First-principles data

- Tl2MnSnCl6 (space group R-3): DFT-r2SCAN (remark: not the ground state) largest local magnetic moment (spin contribution) 4.537 μB
- V2WTaSe8 (space group #44): HSEsol largest local magnetic moment (spin contribution) 1.258 μB